DFT results

At the r2SCAN level, an O atom (neighbours Ga at 1.89 Å (which has 4 O), Ga at 1.97 Å (4 O), In at 2.16 Å (4 O); 2.27 Å from the defect) at an O vacancy (charge +2; the missing O was bonded to 2 In and 1 Ga; nearest metals Ga at 2.1 Å, In at 2.4 Å, In at 2.8 Å, Ga at 3.5 Å and In at 3.8 Å) in non-crystalline InGaZnO4 formed by cooling at 270 kelvin per picosecond (remark: not checked against measurements; a learned potential made the glass; includes a lasting rearrangement of the glass; without the cell's charged background, about 0.2 eV higher per unit of positive charge; with the core hole its sign may differ) shows an initial-state oxygen 1s core-electron binding energy minus its mean value in the film without defects of 1.15 eV and an O 1s binding energy shift in the initial-state approximation, relative to the same atom without the defect of 0.92 eV.